Calculated properties

## OOH on the (0001) face of ruthenium precovered by N,N′-dimethylacetamidinate at 3.1 per nm², 1.59 nm² cell, Me-amd: N,N'-dimethylacetamidinate
rev-vdW-DF2 results
remark: an adsorbed state may be short-lived
shortest adsorbate-to-substrate O–Ru bond distance: 1.94 Å
d_O–O of the adsorbed species: 1.53 Å
r(O–H) within the adsorbate: 1.00 Å

## the aqueous cleavage of the Sn-O bond of Sn(OH)F2-OSn(OH)3 (a cluster model of SnO2) by HF, 3 further explicit waters, etchant at 1 mol/L, a path on which the metal first binds the new group
ωB97M-V/C-PCM//B3LYP-D4 results
remark: this method missed its lab check; includes the metal's uptake of water; the metal may hold too few waters; forms with a further bridge, which can be much lower, were left out
G_rel of the reactant complex (RC) at 25 °C, with the infinitely separated reactants set to zero: -124.2 kJ/mol
Gibbs free energy of the first transition state (Sn-F bond formation) relative to the separated reactants at 25 °C: -82.9 kJ/mol
ΔG of the intermediate vs. separated reactants (bond intact, new ligand other than H2O on the metal, 25 °C): -176.2 kJ/mol
ΔG of TS2 vs. separated reactants (Sn–O cleavage, 25 °C): -107.9 kJ/mol
product-complex free energy at 25 °C, referenced to the free reactants: -136.5 kJ/mol

## Hf₂Si₂O₅N₂ (amorphous), reaction Hf-O + HCl → Hf-Cl + H-O of one molecule with one Hf-O bond, attack on Hf with 3 O and 2 N neighbours at one 2.24 Å bond selected for a low-lying transition state, the departing O having 1 Si and 2 Hf neighbours at 110° and 112° to the bond
PBE0-D3(BJ) on r²SCAN+rVV10 geometries results
remark: a learned potential made the glass
calculated gamma-point energy gap of the simulation cell before exposure to the molecule: 4.85 eV

## elementary step SiH₂I₂* → SiHI₂* + H* on CoSi₂(111) (Si termination) with 1,4-diisopropyl-1,4-diazabutadiene pre-adsorbed at 0.7 per nm², 1.49 nm² cell, iPr-dad: 1,4-diisopropyl-1,4-diazabutadiene
RPBE//rev-vdW-DF2 results
remark: the saddle is mainly another motion than the bond's breaking
Ea of the reverse step, with the products adsorbed apart as the reference: 1.33 eV
transition-state energy relative to the gas-phase reactant: 0.63 eV

## gaseous Hf(SiMe3)(OMe)3, name: trimethoxo(trimethylsilyl)hafnium
G0W0@ωB97X-D3(BJ)//ωB97X-D3(BJ) results
remark: not checked against measurements
EB of occupied level 1 (numbered from the HOMO, degenerate levels grouped): 7.8 eV
EB of occupied level 2 (numbered from the HOMO, degenerate levels grouped): 10.2 eV
EB of occupied level 3 (numbered from the HOMO, degenerate levels grouped): 10.3 eV
EB of occupied level 4 (numbered from the HOMO, degenerate levels grouped): 10.7 eV
EB of occupied level 5 (numbered from the HOMO, degenerate levels grouped): 11.2 eV
EB of occupied level 6 (numbered from the HOMO, degenerate levels grouped): 13.1 eV

## gas-phase DEA of Pt(OH)(hfac) releasing the hfac⁻ anion and neutral Pt(OH), hfac: hexafluoroacetylacetonato
ωB97M-V//ωB97X-D3(BJ) results
remark: not checked against measurements
Eth (thermochemical, 0 K): -0.47 eV

## zinc-blende gallium arsenide (space group F4̄3m), O_As–Hᵢ complex, charge +2, Cs symmetry, local vibrational mode: the 3rd highest of 5, a bend or wag of H across its bond to O
r2SCAN results
fractional contribution of the defect's hydrogen atom to the kinetic energy of the mode: 0.81
fractional contribution of the defect's oxygen atom to the kinetic energy of the mode: 0.17
angular deviation from ⟨100⟩ of the motion of the hydrogen atom in the defect: 12 degrees

## diamond (carbon), point defect Co_C, in the q = +1 charge state
r2SCAN results
remark: such values missed their lab check; one k-point can split like atoms by about 0.3 eV
initial-state contribution to the C 1s XPS binding-energy shift from the pristine crystal, averaged over 4 atoms 1.7 Å from the defect centre: 0.60 eV
initial-state contribution to the C 1s XPS binding-energy shift from the pristine crystal, averaged over 5 atoms 2.5 Å from the defect centre: 0.89 eV
initial-state contribution to the C 1s XPS binding-energy shift from the pristine crystal, averaged over 6 atoms 2.6 Å from the defect centre: 0.89 eV

## unpassivated silicon (100) in the p(2×2) tilted-dimer structure, Mo atom (bonded to 5 Cl) of intact adsorbed MoCl5, adsorbate coverage of 0.85 per nm²
r²SCAN ΔSCF on r²SCAN+rVV10 geometries results
remark: its lab check passed, but had no case like this; may be in another magnetic state; its calibration, in a metal, may not carry over; at best metastable, as a reacted form is lower; less sure, as electrons probably drifted into a level that the hole pulls down; about the mean of a spin-split line; less sure for a transition metal in a compound
Mo 3d5/2 core-level binding energy (CLBE, from the surface's pre-adsorption vacuum level, aligned to one measured peak): 233.97 eV

## amorphous HfO2 on amorphous SiO2, Hf atom (bonded to 5 O at 1.96 to 2.28 Å and 2 H at 2.00 to 2.33 Å; bonded to the added H; 1.5 Å into the amorphous HfO2 from the interface) at an O vacancy with added 2 H (charge 0; 0.6 Å into the amorphous HfO2 from the interface) in a stack
HSE06 results
remark: one small model of the interface; includes a wider rearrangement of the stack
net charge on Hf from ground-state IAO population analysis: 1.44 e

## amorphous 10:1:1 indium-gallium-zinc oxide, O atom (of a hydroxyl; neighbours In at 2.14 Å (which has 5 O), In at 2.20 Å (6 O); H at 0.977 Å; 0.98 Å from the defect) at interstitial H (charge +1; as a hydroxyl; nearest metals In at 2.6 Å, Ga at 2.7 Å, In at 2.7 Å, In at 3.3 Å and In at 3.4 Å)
HSE06 on r²SCAN geometries results
remark: such values missed their lab check; a learned potential made the glass; includes a lasting rearrangement of the glass
NQCC C_Q for ¹⁷O: 7.50 MHz
asymmetry ηQ of the quadrupole coupling tensor: 0.55

## silylation channel of the gas-phase IrCl(CO)₃ + Si₂Cl₆ reaction leading to Ir(SiCl₃)(CO)₃ + SiCl₄
ωB97M-V//ωB97X-D3(BJ) results
remark: not checked against measurements
molar reaction enthalpy ΔrH at T = 298 K: -81.3 kJ/mol
Gibbs free energy of reaction at 100 °C and 1 bar: -78.7 kJ/mol
Gibbs free energy of reaction at 200 °C and 1 bar: -78.5 kJ/mol
Gibbs free energy of reaction at 300 °C and 1 bar: -78.4 kJ/mol
Gibbs free energy of reaction at 400 °C and 1 bar: -78.3 kJ/mol

## hafnium oxide (space group Pca2₁), cleavage along the (010) plane, polar orthorhombic structure, axes b < c < a, with a stepped cut in a cell of 5.24 × 10.10 Å
PBEsol on rescaled r²SCAN geometries results
remark: not checked against measurements
relaxed W_sep (two-surface total, lowest-energy r2SCAN geometry found): 3.55 J/m²

## one adsorbed palladium atom at a step with a triangular microfacet (B type) on the (111) surface of platinum
PBEsol results
minimum Pt distance at the step's foot: 2.57 Å
Bader charge at the foot of the step: 0.11 e
size of the Hirshfeld local spin moment at the step foot: 0.00 μB

## the reaction MoO2(acac)2(g) + 11/2 O2(g) → Mo(s) + 10 CO(g) + 7 H2O(g), acac: acetylacetonate
r²SCAN+rVV10//rev-vdW-DF2 results
remark: this method missed its lab check, putting depositions too far uphill
ΔE_elec of reaction: -8.39 eV
free energy of reaction, ΔGr, at 200 °C and a partial pressure of 1 bar for each gas: -16.87 eV
free energy of reaction, ΔGr, at 300 °C and a partial pressure of 1 bar for each gas: -18.51 eV
free energy of reaction, ΔGr, at 400 °C and a partial pressure of 1 bar for each gas: -20.13 eV

## pentakis(dimethylamino)tantalum (PDMAT) adsorbed on the bare Pd(111) surface, undissociated, 0.95 molecules/nm²
r²SCAN+rVV10 results
remark: this method missed its lab check; partly dissociated, with a bond stretched by over 18%
adsorption energy (negative if bound): -2.01 eV

## formation of Rh(CH₂CHCH₂)₂* and CH₂CHCH₂* from Rh(CH₂CHCH₂)₃* on rhodium (211) precovered with NH at an areal density of 7.9 × 10¹⁴ cm⁻², slab cell with a surface area of 1.78 nm²
rev-vdW-DF2 results
remark: this method missed its lab check on clean surfaces' barriers; an adsorbed state may be short-lived
forward barrier Ea,fwd, referenced to the adsorbed reactant: 0.15 eV

## C diffusion along the coincidence interface of Ir(111) with N-terminated wurtzite AlN(000-1), 4:3 lattice match, 30° rotation, strains of 1% and 1% in AlN
r2SCAN results
remark: this method missed its lab check; an idealized interface
substitutional carbon energy relative to the most stable carbon state there: 0.89 eV
interstitial C energy relative to the most stable C site there: 0.00 eV

## gaseous Cu(acac)(py), name: (acetylacetonato)(pyridine)copper
binary-encounter-Bethe (BEB) theory on G0W0 levels//ωB97X-D3(BJ) results
remark: not checked against measurements
maximum total electron-impact ionization cross section: 34.4 Å²
position of the maximum in the electron ionisation cross-section: 82 eV

## amorphous SiO₂ with a free OH density of 1.4 nm⁻², etch step (*O)SiF3 + HCl(g) → *OH + SiClF3(g) (HCl breaking the last Si-O back bond; once the site has reacted with 2 HF), reaction site: Si, initial bonds to F: 1.56, 1.57 and 1.58 Å, to O: 1.59 Å, bond broken: 1.59 Å, cell area: 1.45 nm²
HSE06-D3(BJ)//r²SCAN+rVV10 results
remark: one patch of a glass that a learned potential made; one site of one small amorphous model; the surface is metastable, as it has a lower form
lowest unoccupied eigenvalue of the reacted slab, referenced to the vacuum level, with no gas-phase products present: -1.78 eV

## solid Gd(C13H32N3Si2)2(C6H16NSi) (C13H32N3Si2 has SMILES CC(C)N=C([N-]C(C)C)N([Si](C)(C)C)[Si](C)(C)C, C6H16NSi has SMILES CC(C)[N-][Si](C)(C)C), molecular crystal, space group P21/c, Z = 4 in the primitive cell, hypothetical structure based on the Ce analogue
rev-vdW-DF2 results
calculated density: 1.248 g/cc
unique-axis lattice constant: 15.458 Å

## bare AlN(10-10), surface Al atom (bonded to 4 N, and to Zr of the adsorbate; 1.0 Å below the adsorbate-free surface's top heavy atom) beside reacted ZrCp(NMe2)3 (split into C9H17N2Zr (on Al and N) and C2H6N (on Al)), coverage 0.59 per nm²
r²SCAN on r²SCAN+rVV10 geometries results
remark: other products may be lower
ground-state QTAIM charge of Al: 2.38 e
atoms-in-molecules (AIM) charge on Al with the core vacancy present and its charge counted: 2.64 e

## Cu diffusion along the fcc Ir Σ3[11̄0](111) STGB
RPBE results
remark: the same calculation in r2SCAN missed its lab check
E_seg relative to the most stable bulk Ir site (negative = bound): -0.20 eV

## clean C54 TiSi₂(001) surface, C atom (bonded to 2 C and 2 Co) of intact adsorbed dicobalt hexacarbonyl tert-butylacetylene, adsorbate coverage of 0.64 per nm²
r²SCAN ΔSCF on r²SCAN+rVV10 geometries results
remark: not checked against measurements; the thin slab distorts; the surface is metastable, as it has a lower form; partly dissociated, with a bond stretched by over 18%
core-level C 1s binding-energy shift (relative to C bonded to 2 C and 2 Co in gaseous CCTBA, after adding the adsorbate-free surface's work function): -2.97 eV
initial-state part of the C 1s shift (relative to C bonded to 2 C and 2 Co in gaseous CCTBA, after adding the adsorbate-free surface's work function): -0.65 eV
final-state (screening) part of the C 1s shift (relative to C bonded to 2 C and 2 Co in gaseous CCTBA, after adding the adsorbate-free surface's work function): -2.32 eV